Calculated properties

[r2SCAN+rVV10] 4H-SiC(000-1), with one H on each top C atom, after adsorbing 3.1 HF per nm², 0.98 nm² cell (remark: a rebuilt layer, which a real surface needn't reach; on the hexagonally stacked one of this polytype's two terraces; this method missed its lab check on level shifts): highest occupied level of the slab's upper half (relative to vacuum) = -4.95 eV, lowest unoccupied level of the slab's upper half (relative to vacuum) = -2.02 eV
[HSE06//r2SCAN+rVV10] initially bare diamond(100), with symmetric dimers (2×1), after adsorbing 4.0 HCl per nm², 1.01 nm² cell (remark: r2SCAN+rVV10 missed its lab check on level shifts; r2SCAN+rVV10's magnetism here may be an artefact): highest occupied level of the slab's upper half (relative to vacuum) = -6.68 eV, lowest unoccupied level of the slab's upper half (relative to vacuum) = -3.24 eV